Q: What does HSE06 give for TaRh3 (space group R-3m)?
A: The calculated E_g is 0.0 eV.

Task: estimate the PBEsol result for Ga4Sb3P (space group P-43m) (-3% uniaxial strain along [111]).
Answer: calculated E_g 0.0 eV

Task: estimate the HSE06 result for Al1 C1 O1 Y1 (space group P6_3mc).
Answer: calculated E_g 2.2 eV

Task: estimate the PBEsol result for cubic SrF2 (space group Fm-3m) (Pnma starting geometry) (remark: doubtful: a label or description may not fit the structure that was computed).
Answer: calculated E_g 6.8 eV